Simulation summary

According to r2SCAN+rVV10, the reaction Ru(dmbd)(CO)3 → Ru(dmbd)(CO)2* + CO* (Ru(dmbd)(CO)3 = tricarbonyl(2,3-dimethylbutadiene)ruthenium) at a full inhibitor layer of butanal (bound by butanal → C4H7O* + ½ H2; 3.8 per nm²) on clean Ru(0001) (A = 1.57 nm² per cell) (remark: an unconfirmed saddle; the inhibitors move aside, over an unknown barrier) has a smaller reactive Ru-C separation at the transition state of 2.11 Å and a longer active Ru-C distance in the transition state of 2.61 Å.